Q: What does PBEsol give for orthorhombic Hf$_2$SiGeO$_8$ in Cmmm, #65 (2 + 2 superlattice)?
A: The mean distance from Ge to its 6 nearest neighbours is 1.935 Å.